{"compound": "HfFe₄Al₈", "space_group": "I4/mmm", "system": "pressure: 7.5 GPa", "method": "r²SCAN", "magnetic moment [μB per atom]": 0.44}